Relaxed structures from a DFT study of Ga on Mo's site at the 1/2⟨111⟩ 71° mixed dislocation in Mo (Im-3m)

They can include metastable forms and reference structures, such as a clean host or a free molecule. Learned potentials proposed many of the starting structures, and made any amorphous part.

The defect in the dipole's cell (GaMo608), relaxed in PBEsol with the first 417 atoms held:
609
Lattice="37.2058 0 -0.4518 1.2365 31.0146 0.4354 0 0 8.1315" pbc="T T T"
Mo 25.064 1.937 -0.149
Mo 32.927 1.933 -0.083
Mo 28.993 4.07 -0.117
Mo 36.82 4.25 -0.085
Mo 21.181 4.267 -0.144
Mo 25.13 6.333 -0.12
Mo 32.86 6.316 -0.112
Mo 17.371 6.608 -0.111
Mo 28.992 8.49 -0.117
Mo 36.648 8.634 -0.127
Mo 21.357 8.67 -0.1
Mo 32.789 10.741 -0.128
Mo 25.204 10.775 -0.101
Mo 21.506 13.174 -0.055
Mo 13.905 9.036 0.001
Mo 17.725 11.089 -0.047
Mo 14.124 13.567 0.037
Mo 17.855 15.637 0.018
Mo 10.41 11.468 0.111
Mo 10.399 15.875 0.106
Mo 6.924 9.01 0.228
Mo 6.688 13.537 0.182
Mo 22.271 30.952 0.219
Mo 3.434 6.584 0.337
Mo 3.089 11.046 0.273
Mo 3.693 2.279 0.429
Mo 7.634 4.643 0.438
Mo 38.205 30.953 0.424
Mo 7.77 0.3 0.521
Mo 15.705 0.194 0.643
Mo 11.747 2.535 0.604
Mo 19.779 2.158 0.719
Mo 15.888 4.507 0.737
Mo 11.963 6.821 0.708
Mo 27.685 1.873 0.775
Mo 35.569 2.031 0.842
Mo 31.592 4.093 0.797
Mo 23.794 4.17 0.767
Mo 27.705 6.286 0.785
Mo 35.445 6.386 0.794
Mo 19.969 6.503 0.786
Mo 31.546 8.502 0.784
Mo 23.896 8.584 0.795
Mo 16.336 8.886 0.841
Mo 27.727 10.72 0.792
Mo 35.31 10.815 0.764
Mo 20.198 10.967 0.831
Mo 23.987 13.062 0.827
Mo 16.582 13.432 0.902
Mo 20.321 15.509 0.894
Mo 5.072 28.987 0.946
Mo 9.275 9.206 1.041
Mo 12.848 11.391 0.952
Mo 9.16 13.642 1.036
Mo 12.898 15.846 0.98
Mo 16.654 17.957 0.961
Mo 9.136 18.08 1.014
Mo 20.443 20.052 0.958
Mo 5.331 20.204 1.024
Mo 12.914 20.298 0.997
Mo 16.745 22.435 0.993
Mo 9.094 22.517 1.004
Mo 20.672 24.516 1.003
Mo 5.196 24.632 0.994
Mo 12.935 24.733 1.003
Mo 16.847 26.849 1.021
Mo 9.049 26.926 0.991
Mo 12.955 29.146 1.013
Mo 5.542 11.198 1.137
Mo 5.418 15.718 1.07
Mo 20.862 28.861 1.069
Mo 24.936 30.825 1.146
Mo 6.079 6.699 1.244
Mo 1.978 8.735 1.219
Mo 1.771 13.242 1.159
Mo 2.253 4.361 1.279
Mo 2.436 0.066 1.365
Mo 6.379 2.417 1.367
Mo 10.411 0.344 1.469
Mo 10.405 4.759 1.465
Mo 18.37 0.067 1.57
Mo 22.428 2.039 1.639
Mo 14.434 2.425 1.569
Mo 30.302 1.872 1.702
Mo 26.396 4.1 1.68
Mo 34.199 4.157 1.712
Mo 18.549 4.379 1.656
Mo 30.28 6.28 1.691
Mo 22.553 6.41 1.687
Mo 14.726 6.717 1.691
Mo 26.442 8.519 1.693
Mo 34.1 8.553 1.686
Mo 18.83 8.77 1.719
Mo 30.258 10.707 1.687
Mo 22.694 10.862 1.719
Mo 15.277 11.234 1.798
Mo 19.039 13.299 1.776
Mo 19.135 17.845 1.843
Mo 11.562 9.219 1.891
Mo 11.65 13.653 1.893
Mo 7.902 15.827 1.942
Mo 15.384 15.757 1.855
Mo 11.649 18.09 1.903
Mo 15.437 20.244 1.889
Mo 7.852 20.278 1.916
Mo 19.283 22.349 1.888
Mo 11.648 22.529 1.905
Mo 7.78 24.703 1.9
Mo 15.511 24.686 1.909
Mo 19.46 26.752 1.932
Mo 11.648 26.949 1.905
Mo 7.714 29.086 1.871
Mo 15.577 29.082 1.937
Mo 7.973 11.368 1.982
Mo 4.231 13.387 2.03
Mo 0.83 6.478 2.149
Mo 4.482 8.855 2.097
Mo 0.609 10.919 2.105
Mo 1.02 2.149 2.216
Mo 4.919 4.491 2.198
Mo 8.834 6.815 2.218
Mo 5.109 0.192 2.293
Mo 9.07 2.532 2.331
Mo 13.05 0.301 2.416
Mo 17.114 2.289 2.507
Mo 13.177 4.653 2.495
Mo 25.064 1.937 2.562
Mo 32.927 1.933 2.628
Mo 28.993 4.07 2.593
Mo 36.82 4.25 2.625
Mo 21.181 4.267 2.567
Mo 25.13 6.333 2.59
Mo 32.86 6.316 2.599
Mo 17.371 6.608 2.6
Mo 28.992 8.49 2.594
Mo 36.648 8.634 2.584
Mo 21.357 8.67 2.61
Mo 32.789 10.741 2.583
Mo 25.204 10.775 2.61
Mo 13.905 9.036 2.712
Mo 17.725 11.089 2.663
Mo 21.506 13.174 2.656
Mo 14.124 13.567 2.748
Mo 17.855 15.637 2.729
Mo 2.414 28.87 2.735
Mo 10.41 11.467 2.822
Mo 10.399 15.875 2.816
Mo 6.629 18.014 2.839
Mo 14.158 18.044 2.789
Mo 17.947 20.157 2.78
Mo 10.383 20.311 2.812
Mo 6.541 22.465 2.813
Mo 14.199 22.5 2.805
Mo 18.088 24.609 2.811
Mo 10.36 24.739 2.807
Mo 6.441 26.862 2.786
Mo 14.244 26.919 2.819
Mo 10.339 29.147 2.796
Mo 6.924 9.01 2.939
Mo 6.688 13.537 2.893
Mo 18.212 28.98 2.86
Mo 22.271 30.952 2.93
Mo 3.434 6.584 3.047
Mo 3.089 11.046 2.983
Mo 3.693 2.279 3.139
Mo 7.634 4.643 3.148
Mo 38.205 30.953 3.135
Mo 7.77 0.3 3.232
Mo 11.747 2.535 3.315
Mo 15.705 0.194 3.353
Mo 19.779 2.158 3.43
Mo 15.888 4.507 3.448
Mo 11.963 6.821 3.419
Mo 27.685 1.873 3.485
Mo 31.592 4.093 3.508
Mo 23.794 4.17 3.477
Mo 27.705 6.286 3.495
Mo 35.445 6.386 3.505
Mo 19.969 6.503 3.497
Mo 31.546 8.502 3.495
Mo 23.896 8.584 3.505
Mo 27.727 10.72 3.502
Mo 35.31 10.815 3.475
Mo 20.198 10.967 3.542
Mo 23.987 13.062 3.537
Mo 35.569 2.031 3.553
Mo 16.336 8.886 3.552
Mo 16.582 13.432 3.612
Mo 20.321 15.509 3.605
Mo 12.848 11.391 3.662
Mo 9.16 13.642 3.746
Mo 12.898 15.846 3.691
Mo 16.654 17.957 3.672
Mo 9.136 18.08 3.725
Mo 20.443 20.052 3.668
Mo 5.331 20.204 3.735
Mo 12.914 20.298 3.707
Mo 16.745 22.435 3.704
Mo 9.094 22.517 3.714
Mo 20.672 24.516 3.713
Mo 5.196 24.632 3.704
Mo 12.935 24.733 3.714
Mo 16.847 26.849 3.732
Mo 9.049 26.926 3.701
Mo 5.072 28.987 3.657
Mo 12.955 29.146 3.724
Mo 9.274 9.205 3.752
Mo 5.542 11.198 3.848
Mo 5.418 15.718 3.78
Mo 20.862 28.861 3.78
Mo 1.978 8.735 3.929
Mo 1.771 13.242 3.869
Mo 24.936 30.825 3.857
Mo 2.253 4.361 3.99
Mo 6.079 6.699 3.954
Mo 2.436 0.066 4.075
Mo 6.379 2.417 4.078
Mo 10.411 0.344 4.179
Mo 10.405 4.759 4.176
Mo 18.37 0.067 4.28
Mo 22.428 2.039 4.349
Mo 14.434 2.425 4.279
Mo 30.302 1.872 4.413
Mo 26.396 4.1 4.39
Mo 34.199 4.157 4.423
Mo 18.549 4.379 4.367
Mo 30.28 6.28 4.402
Mo 22.553 6.41 4.398
Mo 14.726 6.717 4.402
Mo 26.442 8.519 4.404
Mo 34.1 8.553 4.396
Mo 18.83 8.77 4.429
Mo 30.258 10.707 4.397
Mo 22.694 10.862 4.429
Mo 15.277 11.234 4.509
Mo 19.039 13.299 4.487
Mo 11.562 9.219 4.602
Mo 11.65 13.653 4.603
Mo 15.384 15.757 4.565
Mo 19.135 17.845 4.553
Mo 11.649 18.09 4.613
Mo 15.437 20.244 4.6
Mo 7.852 20.278 4.627
Mo 19.283 22.349 4.599
Mo 11.648 22.529 4.616
Mo 7.78 24.703 4.61
Mo 15.511 24.686 4.619
Mo 19.46 26.752 4.642
Mo 11.648 26.949 4.616
Mo 7.714 29.086 4.581
Mo 15.577 29.082 4.647
Mo 7.973 11.368 4.693
Mo 4.231 13.387 4.741
Mo 7.902 15.827 4.653
Mo 4.482 8.855 4.808
Mo 0.609 10.919 4.816
Mo 1.02 2.149 4.926
Mo 4.919 4.491 4.909
Mo 0.83 6.478 4.86
Mo 8.834 6.815 4.928
Mo 5.109 0.192 5.004
Mo 9.07 2.532 5.041
Mo 13.05 0.301 5.126
Mo 17.114 2.289 5.218
Mo 13.177 4.653 5.205
Mo 25.064 1.937 5.272
Mo 32.927 1.933 5.338
Mo 28.993 4.07 5.304
Mo 36.82 4.25 5.336
Mo 21.181 4.267 5.277
Mo 25.13 6.333 5.301
Mo 32.86 6.316 5.309
Mo 17.371 6.608 5.31
Mo 28.992 8.49 5.304
Mo 36.648 8.634 5.294
Mo 21.357 8.67 5.321
Mo 32.788 10.741 5.293
Mo 25.204 10.775 5.32
Mo 13.905 9.036 5.422
Mo 17.725 11.089 5.374
Mo 21.506 13.174 5.366
Mo 17.855 15.637 5.439
Mo 2.414 28.87 5.445
Mo 10.41 11.467 5.532
Mo 14.124 13.567 5.459
Mo 10.399 15.875 5.527
Mo 14.158 18.044 5.5
Mo 17.947 20.157 5.49
Mo 10.383 20.311 5.522
Mo 6.541 22.465 5.524
Mo 14.199 22.5 5.516
Mo 18.088 24.609 5.522
Mo 10.36 24.739 5.518
Mo 6.441 26.862 5.497
Mo 14.244 26.919 5.529
Mo 10.339 29.147 5.507
Mo 6.924 9.01 5.649
Mo 6.688 13.537 5.603
Mo 6.629 18.014 5.55
Mo 18.212 28.98 5.57
Mo 22.271 30.952 5.64
Mo 3.089 11.046 5.694
Mo 3.693 2.279 5.85
Mo 3.434 6.584 5.758
Mo 38.205 30.953 5.845
Mo 7.77 0.3 5.942
Mo 7.634 4.642 5.859
Mo 11.747 2.535 6.025
Mo 15.705 0.194 6.064
Mo 19.779 2.158 6.14
Mo 11.963 6.821 6.129
Mo 27.685 1.873 6.196
Mo 31.592 4.093 6.218
Mo 23.794 4.17 6.188
Mo 15.888 4.507 6.158
Mo 27.705 6.286 6.206
Mo 35.445 6.386 6.215
Mo 19.969 6.503 6.207
Mo 31.546 8.502 6.205
Mo 23.896 8.584 6.216
Mo 27.727 10.72 6.213
Mo 35.31 10.815 6.185
Mo 23.987 13.062 6.248
Mo 35.569 2.031 6.263
Mo 16.336 8.886 6.262
Mo 20.198 10.967 6.252
Mo 16.582 13.432 6.323
Mo 20.321 15.509 6.315
Mo 12.848 11.39 6.373
Mo 12.898 15.846 6.401
Mo 16.654 17.957 6.382
Mo 9.136 18.08 6.435
Mo 20.443 20.052 6.379
Mo 5.331 20.204 6.445
Mo 12.914 20.298 6.418
Mo 16.745 22.435 6.415
Mo 9.094 22.517 6.425
Mo 20.672 24.516 6.424
Mo 5.196 24.632 6.415
Mo 12.935 24.733 6.424
Mo 16.847 26.849 6.442
Mo 9.049 26.926 6.412
Mo 5.072 28.987 6.367
Mo 12.955 29.146 6.434
Mo 9.274 9.206 6.463
Mo 9.16 13.642 6.457
Mo 5.418 15.718 6.491
Mo 20.862 28.861 6.49
Mo 1.978 8.735 6.64
Mo 5.542 11.198 6.558
Mo 1.771 13.242 6.58
Mo 24.936 30.826 6.567
Mo 2.253 4.361 6.7
Mo 6.079 6.699 6.665
Mo 2.436 0.066 6.786
Mo 6.379 2.417 6.789
Mo 10.411 0.344 6.89
Mo 10.405 4.758 6.887
Mo 18.37 0.067 6.991
Mo 14.434 2.425 6.99
Mo 30.302 1.872 7.124
Mo 22.428 2.039 7.06
Mo 26.396 4.1 7.101
Mo 34.199 4.157 7.134
Mo 18.549 4.379 7.078
Mo 30.28 6.28 7.113
Mo 22.553 6.41 7.109
Mo 14.726 6.717 7.113
Mo 26.442 8.519 7.115
Mo 34.1 8.553 7.107
Mo 18.83 8.77 7.14
Mo 30.258 10.707 7.108
Mo 22.694 10.862 7.14
Mo 15.277 11.234 7.22
Mo 19.039 13.299 7.198
Mo 11.562 9.219 7.313
Mo 11.65 13.653 7.314
Mo 15.384 15.757 7.276
Mo 19.135 17.845 7.264
Mo 11.649 18.09 7.324
Mo 15.437 20.244 7.311
Mo 7.852 20.278 7.338
Mo 19.283 22.349 7.31
Mo 11.648 22.529 7.327
Mo 7.78 24.703 7.321
Mo 15.511 24.686 7.33
Mo 11.648 26.949 7.327
Mo 7.714 29.086 7.292
Mo 7.973 11.368 7.404
Mo 7.902 15.827 7.364
Mo 19.46 26.752 7.353
Mo 15.577 29.082 7.358
Mo 4.482 8.855 7.519
Mo 0.609 10.919 7.527
Mo 4.231 13.387 7.452
Mo 1.02 2.149 7.637
Mo 4.919 4.491 7.62
Mo 0.83 6.478 7.571
Mo 8.834 6.815 7.639
Mo 5.109 0.192 7.715
Mo 13.05 0.301 7.837
Mo 9.07 2.532 7.752
Mo 17.114 2.289 7.929
Mo 13.177 4.653 7.916
Mo 14.158 18.044 8.211
Mo 17.947 20.157 8.201
Mo 10.383 20.311 8.233
Mo 6.541 22.465 8.235
Mo 14.199 22.5 8.227
Mo 18.088 24.609 8.233
Mo 10.36 24.739 8.229
Mo 6.441 26.862 8.208
Mo 14.244 26.919 8.24
Mo 2.414 28.87 8.156
Mo 10.339 29.147 8.218
Mo 6.629 18.014 8.261
Mo 18.212 28.98 8.281
Mo 36.504 13.107 -0.168
Mo 32.739 15.192 -0.151
Mo 28.99 12.931 -0.114
Mo 25.259 15.268 -0.065
Mo 21.606 17.722 0.012
Mo 25.376 19.798 -0.008
Mo 21.812 22.248 0.07
Mo 25.904 24.304 0.088
Mo 22.09 26.64 0.131
Mo 2.95 15.58 0.201
Mo 26.202 28.599 0.216
Mo 30.214 26.258 0.312
Mo 30.231 30.674 0.317
Mo 34.252 28.589 0.417
Mo 34.542 24.309 0.545
Mo 35.221 15.3 0.721
Mo 35.111 19.808 0.666
Mo 31.504 12.94 0.775
Mo 27.745 15.181 0.811
Mo 31.482 17.369 0.758
Mo 27.805 19.649 0.833
Ga 31.409 21.802 0.793
Mo 24.066 17.593 0.888
Mo 24.319 22.137 0.947
Mo 1.456 22.284 1.028
Mo 24.746 26.517 1.047
Mo 1.175 26.655 0.962
Mo 1.666 17.775 1.086
Mo 28.612 24.22 1.066
Mo 28.889 28.484 1.177
Mo 32.981 26.345 1.34
Mo 32.87 30.714 1.265
Mo 36.943 28.735 1.358
Mo 37.556 19.971 1.523
Mo 37.201 24.432 1.457
Mo 37.693 15.434 1.591
Mo 33.956 17.473 1.618
Mo 33.766 21.987 1.604
Mo 26.482 12.976 1.71
Mo 34.011 13.004 1.661
Mo 30.24 15.147 1.685
Mo 30.235 19.545 1.68
Mo 22.788 15.385 1.771
Mo 26.527 17.465 1.752
Mo 22.923 19.933 1.836
Mo 26.769 21.998 1.792
Mo 3.996 22.385 1.917
Mo 23.268 24.41 1.897
Mo 3.819 26.768 1.875
Mo 4.139 17.908 1.961
Mo 27.447 26.378 1.999
Mo 23.524 28.733 1.99
Mo 27.591 30.719 2.082
Mo 31.749 24.139 2.242
Mo 31.566 28.478 2.159
Mo 35.528 30.821 2.203
Mo 35.705 26.517 2.3
Mo 36.172 22.156 2.418
Mo 36.503 13.11 2.541
Mo 36.413 17.627 2.476
Mo 32.668 19.658 2.511
Mo 28.99 12.931 2.597
Mo 32.738 15.192 2.561
Mo 25.259 15.268 2.645
Mo 28.998 17.372 2.609
Mo 29.15 21.827 2.566
Mo 21.605 17.722 2.722
Mo 25.378 19.797 2.702
Mo 2.829 20.099 2.849
Mo 21.815 22.249 2.78
Mo 25.905 24.306 2.802
Mo 2.603 24.542 2.805
Mo 22.09 26.64 2.842
Mo 2.952 15.58 2.912
Mo 26.204 28.598 2.928
Mo 30.22 26.256 3.015
Mo 30.23 30.674 3.026
Mo 34.252 28.59 3.126
Mo 34.541 24.309 3.257
Mo 35.223 15.297 3.433
Mo 35.108 19.806 3.376
Mo 31.504 12.94 3.487
Mo 27.742 15.176 3.522
Mo 31.483 17.371 3.471
Mo 27.808 19.646 3.546
Mo 31.405 21.792 3.489
Mo 24.067 17.593 3.598
Mo 24.314 22.135 3.657
Mo 1.463 22.284 3.742
Mo 1.177 26.655 3.674
Mo 1.666 17.775 3.798
Mo 28.663 24.2 3.769
Mo 24.746 26.517 3.758
Mo 28.892 28.485 3.89
Mo 32.98 26.357 4.042
Mo 32.869 30.715 3.974
Mo 36.943 28.735 4.068
Mo 37.554 19.972 4.233
Mo 37.197 24.433 4.168
Mo 37.695 15.434 4.3
Mo 33.95 17.484 4.32
Mo 33.733 21.989 4.308
Mo 26.483 12.979 4.421
Mo 34.01 13.001 4.37
Mo 30.239 15.149 4.393
Mo 30.24 19.554 4.393
Mo 22.788 15.385 4.481
Mo 26.527 17.462 4.461
Mo 22.92 19.931 4.545
Mo 26.772 21.997 4.489
Mo 3.99 22.384 4.627
Mo 23.268 24.413 4.607
Mo 3.819 26.768 4.585
Mo 4.139 17.908 4.671
Mo 27.459 26.368 4.707
Mo 23.525 28.732 4.701
Mo 27.591 30.72 4.792
Mo 31.565 28.484 4.871
Mo 35.528 30.821 4.915
Mo 31.77 24.212 4.954
Mo 35.705 26.517 5.012
Mo 36.15 22.158 5.133
Mo 36.409 17.625 5.189
Mo 32.677 19.637 5.238
Mo 28.991 12.929 5.309
Mo 36.503 13.109 5.253
Mo 32.741 15.193 5.274
Mo 28.999 17.382 5.325
Mo 29.107 21.801 5.301
Mo 25.257 15.266 5.356
Mo 21.606 17.722 5.433
Mo 25.377 19.797 5.412
Mo 21.816 22.247 5.491
Mo 25.909 24.304 5.511
Mo 2.602 24.543 5.518
Mo 2.951 15.58 5.623
Mo 2.83 20.098 5.563
Mo 22.091 26.64 5.552
Mo 26.205 28.597 5.637
Mo 30.225 26.261 5.733
Mo 30.231 30.674 5.738
Mo 34.254 28.592 5.837
Mo 34.541 24.312 5.97
Mo 35.224 15.294 6.141
Mo 35.107 19.809 6.083
Mo 31.503 12.941 6.195
Mo 27.744 15.181 6.23
Mo 31.479 17.374 6.178
Mo 31.38 21.819 6.199
Mo 24.066 17.593 6.307
Mo 27.806 19.645 6.261
Mo 24.312 22.137 6.363
Mo 1.456 22.284 6.449
Mo 1.176 26.655 6.384
Mo 1.665 17.774 6.506
Mo 28.676 24.196 6.479
Mo 24.748 26.515 6.468
Mo 28.889 28.485 6.598
Mo 32.871 30.716 6.686
Mo 32.99 26.363 6.761
Mo 36.942 28.735 6.779
Mo 37.554 19.971 6.943
Mo 37.195 24.432 6.879
Mo 37.692 15.435 7.013
Mo 33.955 17.476 7.037
Mo 33.697 21.985 7.026
Mo 26.482 12.978 7.132
Mo 34.012 13.002 7.082
Mo 30.24 15.148 7.105
Mo 30.251 19.576 7.115
Mo 22.787 15.384 7.192
Mo 26.523 17.463 7.173
Mo 26.75 21.992 7.204
Mo 22.921 19.932 7.257
Mo 3.993 22.385 7.339
Mo 23.266 24.412 7.319
Mo 3.819 26.769 7.296
Mo 4.139 17.907 7.382
Mo 27.453 26.375 7.412
Mo 23.525 28.732 7.411
Mo 27.591 30.718 7.503
Mo 31.566 28.477 7.583
Mo 35.53 30.823 7.625
Mo 31.722 24.176 7.668
Mo 35.707 26.516 7.724
Mo 36.157 22.159 7.833
Mo 36.412 17.626 7.897
Mo 32.686 19.629 7.944
Mo 28.994 17.373 8.029
Mo 29.092 21.837 8.012
Mo 2.602 24.541 8.226
Mo 2.827 20.1 8.271
